Simulation summary

compound, symmetry, system, theory, remark, result
"Si(100)-(2×1), with one H on each dimer atom", -, "etch step (*Si)2(*SiH)SiH + MeOH(g) → (*Si)2(*SiH)Si(OCH3) + H2(g) (MeOH replacing H), 1.18 nm² cell", RPBE//r2SCAN+rVV10, r2SCAN+rVV10 missed its lab check on barriers, "activation energy Ea, referenced to the adsorbed state 1.58 eV; saddle-point energy relative to the separated reactants 1.78 eV; reverse reaction barrier with the products still adsorbed 2.05 eV; largest cumulative energy rise from any state to a later one on the reaction and desorption pathway 1.78 eV"
beta-Ga2O3, C2/m, "Mg on Ga's site, octahedral Ga site, charge -1, no free-carrier scattering, averaged over directions", r2SCAN + T-matrix and Boltzmann transport, this method missed its lab check on dopants that give free carriers; the defect's scattering is probably a little low, number density of defects degrading the 300 K lattice thermal conductivity by 10% 2.6e+20 cm⁻³
bare Co(0001), -, "reaction C6H6N* + H2O → aniline + OH* at a full inhibitor layer of aniline (bound by aniline → C6H6N* + ½ H2; 2.0 per nm²), 1.47 nm² cell, gas at 10 Pa", transition-state theory on rev-vdW-DF2//r2SCAN+rVV10, r2SCAN+rVV10 missed its lab check on layers' densities and losses; an unconfirmed saddle; the reference surface isn't in its lowest form; the saddle covers only part of the step; the top comes before the co-reactant splits; with estimated vibrations, base-10 logarithm of the reverse rate coefficient in s⁻¹ at 250 °C 11.7; log10 of the reaction probability per surface collision at 250 °C -4.4
Si-terminated IrSi(011) surface with one Si atom at 1.5 Å depth replaced by I, -, cell edges b₀ < a₀ < c₀, rev-vdW-DF2, "a whole plane shifted sideways, so it may depend on the slab's size; metastable, as the impurity lies over 1 eV lower away from the site", h_I above the clean-surface top atomic plane -1.47 angstrom; off-site displacement of I 0.32 angstrom; minimum I–Ir interatomic distance 2.58 angstrom; minimum I–Si interatomic distance 2.89 angstrom; q_Bader(I) 0.34 e; Δr_max (host atoms) 0.51 angstrom
amorphous In-Ga-Zn oxide (In:Ga:Zn = 1:3:6), -, "O atom (bonded to 1 In, 1 Ga and 2 Zn; 3.90 Å from the defect) at interstitial H (charge -1; as a hydroxyl; nearest metals Zn at 2.4 Å, Ga at 2.4 Å, Zn at 2.6 Å, Ga at 2.9 Å and Zn at 3.2 Å)", HSE06 on r2SCAN geometries, "such values missed their lab check; a learned potential made the glass; it may ionize in a larger cell; metals trap two of the electrons, and in HSE06 such forms are almost never as stable as charge +1", nuclear quadrupole coupling constant C_Q of ¹⁷O -2.51 MHz
"Be-doped, O-deficient tetragonal ZrO2 (P42/nmc) with Be on 3.12% of cation sites and compensating vacancies on 1.56% of O sites", -, "coherent with the (001) plane of the polar phase at 0% biaxial strain, in its own most stable orientation, one SQS supercell (Zr31BeO63)", r2SCAN+rVV10, "the tetragonal cell is distorted, and is tetragonal only on average", ECN(Be) 3.9; average first-shell bond length of Be 1.674 angstrom; ECN(Zr) 6.4; average first-shell bond length of Zr 2.142 angstrom; ECN(O) 3.1; average first-shell bond length of O 2.117 angstrom
aqueous cleavage of the Si-F bond of Si(OSiH3)(OH)2-F (a cluster model of fluorinated SiO2) by acid hydrolysis with H3O⁺, -, "3 added explicit waters, c(etchant) = 1 mol/L, along the associative path", ωB97M-V/SMD//B3LYP-D4, "this method missed its lab check; probably too high, as the hydronium must stay beside the bond", ΔEel(separated reactants → product complex) 1.8 kJ mol⁻¹
dissociation step *Al(C2H5)2Cl → *Al(C2H5)Cl + *C2H5 on the Al-terminated (001) facet of theta-phase CuAl2, -, -, optB88-vdW//rev-vdW-DF2, this method puts whole depositions too far uphill, reaction energy with each species adsorbed separately -0.17 eV
"AlN(10-10) fully covered with Al-NH2 and N-H groups (one NH2 per top Al, one H per top N)", -, "Cl atom (no bond to the surface; accepting 5 H bonds from N) of reacted HCl (split into Cl (with no bond to the surface) and H (on N)), adsorption density 1.08 nm⁻²", r2SCAN+rVV10, other products may be lower, "shortest HB length rHB (H to acceptor, accepted from N–H) 2.06 angstrom; z coordinate relative to the highest non-hydrogen atom of the slab without adsorbate 1.1 angstrom"
gas-phase dissociative ionization e⁻ + CuCl(CNMe) → CuCl⁺ + CNMe + 2 e⁻, -, CNMe: methyl isocyanide, CCSD(T)//ωB97X-D3(BJ), not checked against measurements, thermochemical threshold at 0 K 12.57 eV
RP-phase Sr3Ti2O7 with 4 Ca_Sr per 2 f.u., -, "lowest arrangement found, stress-free, space group Cmc21, the ideal Ruddlesden-Popper cell's axes a ≤ b, single domain at 0 K and fixed strain", PBEsol, "the same calculation in r2SCAN+rVV10 missed its lab check; the cell is polar, so this may be a frozen ferroelectric's response", lowest eigenvalue of ε(0) 29.0; second-largest principal static dielectric constant 70.4; largest principal static dielectric constant 93.2
the gas-phase dissociation WSCl3 → WCl3 + S, -, -, r2SCAN-D4//ωB97X-D3(BJ), not checked against measurements, bond dissociation energy D_0 5.17 eV
a free-standing (010) film of 6 cation layers cut from monoclinic (P21/c) ZrO2, -, with 3 H2O taken up on each face per 27 Å² cell, PBEsol on r2SCAN+rVV10 geometries, not checked against measurements, E − E_ref (ref.: bulk monoclinic P21/c with isolated H2O at 0 K) -166.9 meV per cation
HF-promoted aqueous-phase hydrolysis of the Si-O linkage in the SiF3-OSi(OH)3 cluster representing SiO2, -, "3 added explicit waters, c(etchant) = 1 mol/L, along the associative path", ωB97M-V/SMD//B3LYP-D4, this method missed its lab check, ΔG‡ component at 25 °C from the electronic energy in vacuum 95.7 kJ mol⁻¹; continuum solvation component of the Gibbs free energy barrier at 25 °C -44.8 kJ mol⁻¹; zero-point vibrational energy (ZPVE) contribution to the Gibbs energy of activation at 25 °C -2.2 kJ mol⁻¹; thermal enthalpy term in the activation free energy at 25 °C -3.2 kJ mol⁻¹; entropy term (-TΔS) of the free energy barrier at 25 °C 8.1 kJ mol⁻¹
NbAs, "I4_1md, #109", "freestanding [100]-oriented nanowire, 1.25 nm in diameter,, Nb12As12 per period, 24 atoms in total", PBEsol on rescaled r2SCAN geometries, this method missed its lab check on elements' work functions; partly reconstructed from the ideal cut, work function Φ 4.39 eV
gaseous Al(vinyl)Cl2, -, name: dichloro(vinyl)aluminium, ωB97M-V without VV10//ωB97X-D3(BJ), -, net dipole moment 2.14 D